First-principles data

At the PBEsol ΔSCF on r²SCAN+rVV10 geometries level, a C atom (in C12H33HfN4; bonded to 3 H and N; 1.6 Å above the adsorbate-free surface's top heavy atom; one of 2 alike) of reacted Hf(NEtMe)4 (turned into C12H33HfN4 (with H from the slab, on O)) on OH-terminated α-quartz SiO2(0001) with 9.7 OH nm⁻² as geminal silanols (surface concentration Γ = 0.70 nm⁻²) (remark: its lab check passed, but had no case like this; other products may be lower) shows a core-level C 1s binding energy (from the vacuum level of the adsorbate-free surface, calibrated to one measured line) of 290.10 eV.